Within PBEsol ΔSCF on r2SCAN+rVV10 geometries, a surface Ga atom (bonded to 3 O, and to C of the adsorbate; 1.0 Å below the adsorbate-free surface's top heavy atom) beside reacted AlEt3 (split into C4H10Al (on O) and C2H5 (on Ga)) on pristine surface of amorphous InGaZnO₄ (adsorbed at a surface density of 0.86 × 10¹⁴ per cm²) (remark: its lab check passed, but had no case like this; one small patch, and a learned potential made the glass; its calibration, in a metal, may not carry over; other products may be lower) is found to have a core-level Ga 2p3/2 binding energy (from the vacuum level of the adsorbate-free surface, calibrated to one measured line) of 1122.92 eV.